[DFT (PBEsol)] ordered Zr2In0.5Al0.5N in P-6m2, neutral Al_{In}, -2% biaxial strain in the (0001) plane, 32-atom supercell: average nearest-neighbor outward relaxation at the defect site = -0.013 Å, maximum atomic displacement in the host lattice = 0.027 Å
[r2SCAN meta-GGA] Si2Ta in P3212, neutral V_{Si} (site 1 of 2), supercell size: 27 atoms: average nearest-neighbor outward relaxation at the defect site = -0.032 Å, maximum atomic displacement in the host lattice = 0.109 Å
[r2SCAN meta-GGA] perovskite F3KNi in Pm-3m, neutral V_{F}, supercell size: 40 atoms: average nearest-neighbor outward relaxation at the defect site = -0.047 Å, maximum atomic displacement in the host lattice = 0.087 Å
[DFT (PBEsol)] AlAs2Ga2P in Imm2, neutral P_{As}, supercell size: 30 atoms: average nearest-neighbor outward relaxation at the defect site = -0.067 Å, maximum atomic displacement in the host lattice = 0.068 Å
[DFT (PBEsol)] NbSi6W2 in C222, neutral V_{Si} (next to 3 Nb, 5 Si and 2 W), supercell size: 36 atoms: average nearest-neighbor outward relaxation at the defect site = -0.042 Å, maximum atomic displacement in the host lattice = 0.150 Å
[DFT (PBE)] AlCNb2 MAX phase, neutral V_{Nb}, supercell size: 32 atoms: average nearest-neighbor outward relaxation at the defect site = -0.004 Å, maximum atomic displacement in the host lattice = 0.079 Å
[r2SCAN meta-GGA] PtSeTe in P3m1, neutral Se_{Pt}, supercell size: 27 atoms: average nearest-neighbor outward relaxation at the defect site = 0.174 Å, maximum atomic displacement in the host lattice = 0.427 Å
[r2SCAN meta-GGA] ordered W0.6Mo0.4Si2 in C2/m, neutral V_{Si} (next to 1 Mo, 5 Si and 4 W), supercell size: 30 atoms: average nearest-neighbor outward relaxation at the defect site = -0.019 Å, maximum atomic displacement in the host lattice = 0.127 Å
[DFT (PBEsol)] ordered In0.5Ga0.5As0.5Sb0.5 in P3m1, neutral In_{Ga}, supercell size: 36 atoms: average nearest-neighbor outward relaxation at the defect site = 0.132 Å, maximum atomic displacement in the host lattice = 0.139 Å
[DFT (PBE)] ordered Ga0.5Al1.5O3 in Cm, neutral V_{O} (site 1 of 6), supercell size: 30 atoms: average nearest-neighbor outward relaxation at the defect site = -0.040 Å, maximum atomic displacement in the host lattice = 0.212 Å
[DFT (PBE)] ordered In0.5Ga0.5As0.75Sb0.25 in P1, neutral Sb_{As} (site 2 of 3), supercell size: 32 atoms: average nearest-neighbor outward relaxation at the defect site = 0.134 Å, maximum atomic displacement in the host lattice = 0.138 Å
[DFT (PBE)] AsFe2SbO6 in R3m, neutral Fe vacancy (6-fold site), 30-atom cell: average nearest-neighbor outward relaxation at the defect site = 0.193 Å, maximum atomic displacement in the host lattice = 0.333 Å
[DFT (PBE)] AlMn2Nb in Fm-3m, neutral Mn_{Al}, supercell size: 32 atoms: average nearest-neighbor outward relaxation at the defect site = -0.073 Å, maximum atomic displacement in the host lattice = 0.073 Å
[DFT (PBEsol)] Nb2WCN2 in Amm2, neutral W vacancy, 30-atom cell: average nearest-neighbor outward relaxation at the defect site = 0.123 Å, maximum atomic displacement in the host lattice = 0.144 Å
[DFT (PBEsol)] ordered Ga0.5Al0.5As in Cm, neutral As_{Al} (site 1 of 2), 32-atom supercell under -0.8% (100) biaxial strain ({0001} of the parent hexagonal lattice): average nearest-neighbor outward relaxation at the defect site = 0.110 Å, maximum atomic displacement in the host lattice = 0.132 Å
[DFT (PBE)] Ni3IrGe2Si2 in I4mm, neutral Ir-on-Ni antisite (next to 4 Ge and 2 Si), 32-atom cell: average nearest-neighbor outward relaxation at the defect site = 0.024 Å, maximum atomic displacement in the host lattice = 0.153 Å